Within r2SCAN+rVV10, a BN/BiClTe van der Waals heterostructure is found to have an interlayer binding energy per unit area of 13.2 meV/Å^2, an interlayer spacing of 3.62 Å and an interlayer dipole step of -0.161 eV. Within r2SCAN+rVV10, hexagonal Hf (0001) covered by cubic YZn (111) is found to have a work of separation (WoS) of 3.06 J/m^2, a minimum distance across the interface d_min of 2.78 Å and a CPD of -0.815 eV. tetragonal SnO2 (110) covered by antifluorite Ir2P (110) was studied in r2SCAN+rVV10 (remark: this method failed a lab check: work of separation), where its work of separation (WoS) equals 1.44 J/m^2. I4/mmm Ba2ZrO4(001) on Fm-3m MgO(100) was studied in r2SCAN+rVV10 with HSE06 band edges, where its valence band step from MgO to Ba2ZrO4 equals -0.113 eV. Within r2SCAN+rVV10, pyrochlore La2Sn2O7 (100) covered by tetragonal Sr2ZnN2 (001) is found to have a minimum distance across the interface d_min of 2.03 Å. Within r2SCAN+rVV10 with HSE06 band edges, WTeSe on PtTe2 is found to have a conduction band step from PtTe2 to WTeSe of 0.0500 eV. Within r2SCAN+rVV10 with HSE06 band edges, tetragonal GeO2 (100)/rhombohedral Bi2Te2Se (0001) is found to have a valence band step from Bi2Te2Se to GeO2 of -3.40 eV and a conduction band step from Bi2Te2Se to GeO2 of 0.0524 eV. scheelite-type SrZnF4 (001) covered by cubic ZnSe (110), coincidence cell 2 was studied in r2SCAN+rVV10, where its work of separation (WoS) equals 0.567 J/m^2, its minimum distance across the interface d_min equals 2.06 Å and its dipole potential step across the interface equals 0.130 eV. Within a dielectric-dependent hybrid with spin–orbit coupling, Sr0.5Pb0.5ZrO3/SrSnO3 (substrate: PrScO3(001)) is found to have a valence band step from SrSnO3 to Sr0.5Pb0.5ZrO3 of 1.53 eV, a calculated bandgap of Sr0.5Pb0.5ZrO3 of 4.13 eV and a calculated bandgap of SrSnO3 of 4.33 eV. orthorhombic CaSnO3 (001) covered by cubic CoAl (110) was studied in r2SCAN+rVV10 (remark: this method failed a lab check: work of separation), where its work of separation (WoS) equals 2.27 J/m^2. Within r2SCAN+rVV10, a Co (10-10) contact to 1L WSSe (S side down) is found to have an energy per unit area to separate the interface into unrelaxed slabs of 1.10 J/m^2, an interfacial spacing of 2.08 Å, a WF of the contact of 4.83 eV and a vacuum level (VL) shift due to the added sheet of -0.953 eV. PtSc on amorphous SiO2 was studied in r2SCAN (remark: a learned potential made the glass), where its EWF equals 3.64 eV, its workfunction of the detached gate metal equals 3.11 eV and its work per unit area to separate the interface without relaxation equals 1.75 J/m^2. WSTe on PtSTe was studied in HSE06 with r2SCAN's spin-orbit shift, where its calculated bandgap of PtSTe equals 1.23 eV and its calculated bandgap of WSTe equals 1.65 eV. Fm-3m Cu(100) on Fm-3m YN(100) was studied in r2SCAN+rVV10 with HSE06 band edges (remark: this method failed a lab check: a barrier's change between two metals on one substrate), where its electron Schottky barrier equals -0.186 eV and its hole Schottky barrier equals 1.25 eV. Pm-3m TmAu(100) on R-3c ScBO3(10-14), fit 2 was studied in r2SCAN+rVV10 (remark: this method failed a lab check: work of separation), where its work of separation (WoS) equals 1.47 J/m^2. Zr3AlN (Cmcm) was studied in r2SCAN, where its net magnetization equals 0.0 Bohr magnetons per atom.